compound & symmetry & system & method & remark & empty surface states below conduction bottom [eV] & tensile surface stress averaged over directions [N/m] \\
\hline
SnMoF5 & C2/c & (010) surface, ending in Sn over 2 F, F, 2 F and 2 Mo & r2SCAN+U & - & 0.12 & 0.1 \\
IrP$_{3}$O$_{9}$ & P$\bar{1}$, #2 & (001) facet, outermost layer half a layer of Ir, subsurface O & r2SCAN & - & 2.62 & -0.3 \\
K$_{2}$Fe(SO$_{4}$)$_{2}$·6H$_{2}$O Tutton salt & - & (001) facet, outermost layer H (out of OH$_{2}$), subsurface H, OH (out of OH$_{2}$), 2 O, H, K, SO$_{2}$H, O, H, FeO$_{2}$, H, O, SO$_{2}$H, K, H, 2 O, OH$_{2}$, H, H, OH$_{2}$ and 2 O & r2SCAN+U & - & 0.26 & 0.2 \\
GaAl$_{7}$O$_{12}$ & R$\bar{3}$, #148 & (0001) facet, outermost layer GaAl$_{3}$, subsurface 12 O & r2SCAN & - & 1.25 & -3.8 \\
CuSnF6 & P-1 & (10-1) surface, ending in half a plane of F over 2 F, CuSn, 2 F and 2 F & r2SCAN & - & 0.72 & 1.5 \\
ZnAs$_{2}$ & P2$_{1}$/c, #14 & (001) facet, outermost layer 2 As, subsurface ZnAs & r2SCAN & - & 0.29 & -0.3 \\
SnP$_{2}$O$_{6}$ & P2$_{1}$/c, #14 & (110) facet, outermost layer O, subsurface O, P, 3 O, PO, SnO, PO and P & r2SCAN+rVV10 & - & 0.61 & 0.3 \\
Dy2Cu(SO4)2(TeO3)2 & P-1 & (001) surface, ending in Dy over O & r2SCAN & 4f levels left out & 0.30 & 0.8 \\